Simulation summary

Task: estimate the r2SCAN result for AlAg<sub>2</sub>NaCl<sub>6</sub> (R3) (+2.4% isotropic strain within the (10-10) plane).
Answer: calculated band gap 3.28 eV

Q: What does rVV10 give for PtZrHfTe<sub>6</sub> (Cm)?
A: The formation enthalpy is -0.59 eV atom⁻¹.

Q: What does r2SCAN give for GaNi<sub>5</sub>P (P4/mmm) (fixed Pd<sub>5</sub>GaP cell)?
A: The electronic DOS in a window of about ±0.2 eV centered on the Fermi energy is 0.341 states/eV per atom, the G<sub>VRH</sub> is 33.17 GPa, the Young's modulus (Voigt–Reuss–Hill average) is 74.84 GPa, the elastic stiffness constant C<sub>11</sub> is 79.72 GPa, the elastic stiffness constant C<sub>12</sub> is 27.48 GPa and the elastic stiffness constant C<sub>13</sub> is 4.42 GPa.

Task: estimate the PBEsol result for SnIn<sub>2</sub>CaO<sub>6</sub> (R-3).
Answer: atomic volume 14.4 Å³ per atom

Task: estimate the rVV10 result for C8H6I4 (P-1) (at 4.5 GPa) (remark: without LO-TO splitting).
Answer: ω<sub>max</sub>(Γ) 3109 cm⁻¹

Task: estimate the MACE-MPA-0 (machine-learned potential) result for Mn2Co3Al (P-3m1).
Answer: bulk modulus 174 GPa

Task: estimate the PBEsol result for Hg<sub>2</sub>Cd<sub>3</sub>S<sub>5</sub> (Imm2) (+0.75% isotropic strain within the (001) plane) (remark: doubtful: the gap is so narrow that the bands may be inverted).
Answer: electron effective mass 0.04 mₑ

Q: What does HSE06 give for AlNiLa (C2/m) (sheared by +3.38% between the [010] and [100] axes)?
A: The calculated band gap is 0.00 eV.
When unstrained AlNiLa (phase not stated) is measured, the band gap is 0 eV (a metal, no gap).

Task: estimate the LDA result for cubic perovskite NiLaO<sub>3</sub>.
Answer: calculated band gap 0.00 eV
In experiments on NiLaO3 (phase not stated), the band gap is 0 eV (metallic, no gap).

Task: estimate the mBEEF result for C<sub>10</sub>H<sub>8</sub>ClP<sub>3</sub> (P-1).
Answer: calculated band gap 2.17 eV

Task: estimate the PBEsol result for PtCo<sub>3</sub>Fe<sub>3</sub>Mn (P4mm) (remark: not the ground state).
Answer: electronic DOS in a window of about ±0.2 eV centered on the Fermi energy 1.128 states/eV per atom, spin polarization P close to the Fermi level -7.22 %, maximum spin magnetic moment on a single atom 2.961 μB, magnetocrystalline anisotropy energy (positive for an easy axis) 0.595 meV atom⁻¹, MAE per unit volume (positive for easy-axis anisotropy) 8.210 MJ/m³ and orbital moment m<sub>orb</sub> of the most strongly magnetic element 0.095 μB

Task: estimate the vdW-DF3-opt2 result for BaMg2Au2 (I4/mmm).
Answer: calculated band gap 0.00 eV

Q: What does revTPSS give for In2GaPBi2 (I-4m2)?
A: The atomic volume is 31.8 Å³ per atom.

Task: estimate the r2SCAN result for ZrTi<sub>5</sub> (Amm2).
Answer: atomic volume 18.4 Å³ per atom

Task: estimate the PBEsol result for In<sub>4</sub>Ti<sub>7</sub> (R-3m) (+1% axial strain in the [0001] direction) (remark: doubtful).
Answer: magnetic moment 0.10 μ_B/atom

Q: What does r2SCAN give for CsCaSbCl6 (P312)?
A: The calculated smallest valence-to-conduction band gap at the same k-point is 3.899 eV.

Task: estimate the LDA (VWN) result for BiInS<sub>2</sub> (R-3m) ((0001)-plane biaxial strain: +2.4%, cell clamped out of plane).
Answer: electronic DOS in a window of about ±0.2 eV centered on the Fermi energy 0.157 states/eV per atom and mean Fermi velocity ⟨v<sub>F</sub>⟩ 10.31 10⁵ m/s

Q: What does r2SCAN give for HgPb<sub>3</sub>Se<sub>4</sub> (P1)?
A: The volumetric mass density is 8.085 g/cc, the average nearest-neighbor distance ⟨d<sub>NN</sub>⟩ is 2.804 Å, the a is 7.570 Å, the b-axis lattice constant is 8.549 Å, the cell parameter along the c axis is 8.696 Å and the first-shell ⟨d⟩ at the Se site is 3.042 Å.

Q: What does evGW@r²SCAN give for Ga3AlN3P (R3m) (-1.5% biaxial strain in the (0001) plane, other dimensions held)?
A: The calculated band gap is 1.12 eV.

Task: estimate the HSE06+D3(BJ) result for TaHfSe<sub>4</sub> (P-3m1) ((0001)-plane biaxial strain: +1.5%, cell clamped out of plane).
Answer: calculated band gap 0.00 eV

Task: estimate the HSE06 result for Sn<sub>2</sub>AgAuPd (P3m1).
Answer: lowest optical-branch frequency at the BZ center (negative for an imaginary mode) 43.13 cm⁻¹

Task: estimate the PBEsol result for CuAsSe4 (C2/c).
Answer: atomic volume 24.4 Å³ per atom

Q: What does HSE06 give for Sc<sub>2</sub>MgN (P6<sub>3</sub>/mmc) ((0001)-plane biaxial strain: +3%, cell clamped out of plane)?
A: The calculated band gap is 0.00 eV.

Task: estimate the vdW-DF result for Ca3CdO4 (R-3m) (remark: doubtful: it includes the strain energy of another functional's geometry).
Answer: formation enthalpy -2.76 eV atom⁻¹

Task: estimate the r2SCAN result for CrCu<sub>2</sub>GeSe<sub>4</sub> (I-42m).
Answer: atomic volume 22.2 Å³ per atom

Q: What does LDA+SOC give for tin ditelluride (I4/mcm) (fixed PbTe<sub>2</sub> cell)?
A: The electronic DOS in a window of about ±0.2 eV centered on the Fermi energy is 0.235 states/eV per atom.

Q: What does PBEsol give for chalcopyrite magnesium silicon arsenide (sheared by +2.25% between the [100] and [001] axes)?
A: The strong-absorption onset (α = 10 μm⁻¹) is 2.143 eV, the reflectivity at 589 nm is 40.59 %, the n(589 nm) is 4.480, the absorption index k at 589 nm is 0.367, the n(193 nm) is 1.262 and the absorption index k at 193 nm is 2.528.

Task: estimate the r²SCAN+rVV10 result for TiTa<sub>2</sub>Si<sub>2</sub>C<sub>5</sub> (P3m1) (at 10 GPa).
Answer: electronic DOS in a window of about ±0.2 eV centered on the Fermi energy 0.318 states/eV per atom

Q: What does PBEsol give for TaLuN<sub>2</sub> (P6<sub>3</sub>/mmc)?
A: The calculated band gap is 0.00 eV.

Q: What does SevenNet-l3i5+D3(BJ) (machine-learned potential) give for CBr<sub>2</sub>OS (P2<sub>1</sub>/c) (remark: doubtful: it relaxed to a cell whose proportions differ from the given one's by over 8%)?
A: The atomic volume is 25.4 Å³ per atom.

Q: What does HISS give for Ni<sub>4</sub>PdMn (F-43m) (up-up-down-down spin configuration)?
A: The calculated band gap is 0.00 eV.

Q: What does r²SCAN+D3(BJ) give for Ge<sub>2</sub>SSe<sub>3</sub> (Cm)?
A: The formation enthalpy is -0.31 eV atom⁻¹.